Calculated properties

Crystal  Space group  Method  Remark  Heat of formation [eV per atom]
ZrHfSrBaO₆  P4/nmm  LDA  doubtful: it includes the strain energy of another functional's geometry  -3.84